NaMgSb (space group P4/nmm); HSE06 hybrid DFT; computed largest eigenvalue gap in the neighborhood of the Fermi level 1.644 eV; computed highest occupied to lowest unoccupied eigenvalue gap 1.644 eV
YbNiGa (space group Pnma), (001) slab, slab thickness = 7.3 Å; SOGGA; vacuum work function 2.62 eV
CuGeF$_{6}$ (space group P$\bar{1}$), neutral F vacancy defect (site 2 of 3), periodic cell with 32 atoms; DFT (PBEsol); total spin moment per cell 3 Bohr magnetons; highest spin moment of any atom 0.646 Bohr magnetons
CdHgZnSe3 (space group Cm), (010) surface, 4.2 Å film; SCAN+rVV10; electron affinity 3.88 eV
Al6N4PSb (space group Cm), neutral Al vacancy (site 1 of 6), 24-atom cell; HSE06 hybrid DFT; density of electronic states g(E) within roughly 0.4 eV on either side of the Fermi level 0.041 states/eV per atom
Sc3SeS2 (space group Immm), (001) surface, 5.6 Å film; MS-B86bl (remark: doubtful: it includes the strain energy of another functional's geometry); E$_{surf}$ 1.05 J/m^2
TaCo$_{2}$B$_{4}$ (space group Immm), (001) slab, slab thickness = 12.4 Å; BEEF-vdW (remark: doubtful: it includes the strain energy of another functional's geometry); E$_{surf}$ 2.67 J/m^2
Ga$_{4}$P$_{3}$As (space group I$\bar{4}$2m), Zn replacing Ga, doped with 25% zinc; r2SCAN meta-GGA; lattice parameter a 5.458 Å; cell parameter along the c axis 11.10 Å; ⟨d$_{NN}$⟩ (dopant site, 4-fold coordination) 2.373 Å; volumetric strain based on volume per atom -0.778 %
delafossite ScAgO$_{2}$ (space group R$\bar{3}$m), (11$\bar{2}$0) slab, slab thickness = 9.6 Å; r²SCAN+D3(BJ); electron affinity 2.42 eV
Ta$_{2}$VFe$_{3}$ (space group P6$_{3}$/mmc); PET-OMat-S (machine-learned potential); K$_{0}$ 186 GPa
KLi$_{2}$Sb (space group R3m); RS-DDH; computed largest eigenvalue gap in the neighborhood of the Fermi level 1.133 eV; computed highest occupied to lowest unoccupied eigenvalue gap 1.133 eV
CaCu$_{2}$O$_{3}$ (space group Pmmn), In replacing Ca, 1 in every 8 substituted; r²SCAN+rVV10+SOC (remark: doubtful: it includes the strain energy of another functional's geometry); substitution energy E$_{sub}$ 3.12 eV
La$_{7}$Ir$_{3}$ (space group P6$_{3}$mc), neutral Ir interstitial, periodic cell with 40 atoms; HSE06 hybrid DFT; density of electronic states g(E) within roughly 0.4 eV on either side of the Fermi level 0.832 states/eV per atom
wurtz-kesterite Ag$_{2}$FeSiS$_{4}$, neutral S vacancy defect (site 3 of 4), periodic cell with 32 atoms; r2SCAN meta-GGA; density of electronic states g(E) within roughly 0.4 eV on either side of the Fermi level 0.149 states/eV per atom; spin polarisation in the vicinity of the Fermi level -98.45 %; total spin moment per cell 16 Bohr magnetons; highest spin moment of any atom 3.367 Bohr magnetons
Sr$_{2}$Sn, (001) slab, thickness of about 10 Å, with substitution of the outermost Sr by Eu; HISS; total magnetic moment per atom 1.17 μ_B/atom
VCrFeSi (space group F$\bar{4}$3m), (110) slab, slab thickness = 8.0 Å; DFT (PBEsol); E$_{surf}$ 2.71 J/m^2
PbSnS$_{2}$ (space group P3m1), In replacing Pb, 1 in every 9 substituted; HSE06 hybrid DFT; computed highest occupied to lowest unoccupied eigenvalue gap 0.000 eV
ScAl$_{3}$N$_{4}$ (space group Amm2), neutral O at an interstitial site, relative to the pure elements, supercell of 64 atoms; SCAN (remark: doubtful: it includes the strain energy of another functional's geometry); formation energy -0.07 eV
KRh$_{2}$P$_{2}$ (space group I4/mmm), (101) slab, slab thickness = 11.1 Å; vdW-DF3-opt1; vacuum work function 4.53 eV
TaAs$_{2}$ (tantalum diarsenide) (space group I4/mmm), (100) slab, slab thickness = 10.2 Å; DFT (PBEsol); E$_{surf}$ 1.50 J/m^2
CuPN2 (space group I-42d), Te substituting for Cu, 1 in 8; r2SCAN meta-GGA; substitution energy E$_{sub}$ 6.35 eV
MgZn3S4 (space group Pmm2); HSE06 hybrid DFT; lattice parameter a 3.873 Å; b-axis lattice constant 7.757 Å; cell parameter along the c axis 5.486 Å
PtSeTe (space group C2/m), Sb replacing Te, 1 in every 12 substituted; HSE06 hybrid DFT; density of electronic states g(E) within roughly 0.4 eV on either side of the Fermi level 0.229 states/eV per atom
NiSe$_{2}$V$_{2}$O$_{10}$ (space group P$\bar{1}$), neutral vanadium vacancy defect, relative to the pure elements, supercell of 30 atoms; r2SCAN meta-GGA; formation energy 13.76 eV
Ta2RuFe3 (space group P63/mmc), neutral Ru-on-Fe antisite, 36-atom cell; r²SCAN+rVV10; density of electronic states g(E) within roughly 0.4 eV on either side of the Fermi level 0.986 states/eV per atom; spin polarisation in the vicinity of the Fermi level -0.96 %; total spin moment per cell 39.09 Bohr magnetons; highest spin moment of any atom 2.550 Bohr magnetons
CaScAu$_{4}$ (space group P4/mmm), Li replacing Au (next to 5 Au, 4 Ca and 1 Sc), 1 in every 16 substituted; r2SCAN meta-GGA; density of electronic states g(E) within roughly 0.4 eV on either side of the Fermi level 0.452 states/eV per atom
Co4PdNi3 (space group C2/m), neutral Ni-on-Co antisite (next to 9 Co and 3 Ni), 32-atom cell, from the pure elements; SevenNet-0 (machine-learned potential); formation energy 0.11 eV
Zr3MoV2Si3 (space group Amm2); DFT-LDA; density of electronic states g(E) within roughly 0.4 eV on either side of the Fermi level 0.982 states/eV per atom; spin polarisation in the vicinity of the Fermi level 7.92 %; highest spin moment of any atom 0.640 Bohr magnetons
Ru$_{6}$Pt (space group C2/m); HSE06 hybrid DFT (remark: doubtful: it includes the strain energy of another functional's geometry); formation enthalpy 0.10 eV atom⁻¹
LaPtGa$_{2}$Al$_{4}$ (space group P4/mmm); HSE06 hybrid DFT; computed VBM–CBM gap 0.00 eV
Ag$_{2}$SiSe$_{3}$ (space group P2$_{1}$/c); DFT (PBEsol); polycrystalline transverse sound velocity 1.585 km/s; Debye temperature derived from elastic moduli 185.4 K
Pt$_{7}$Ag$_{5}$ (space group C2/m), (001) slab, slab thickness = 6.9 Å; DFT-LDA; density of electronic states g(E) within roughly 0.2 eV on either side of the Fermi level 0.826 states/eV per atom